DFT results

We ran DFT-PBEsol on Ta4WRu3 (I4/mmm) and found that its DOS within ~0.4 eV of EF is 0.865 states/eV per atom.
We ran PET-OMat-S (machine-learned potential) on Ga_Al in L21 TiCo2Al (1 in 8) and found that its substitutional energy is 0.41 eV.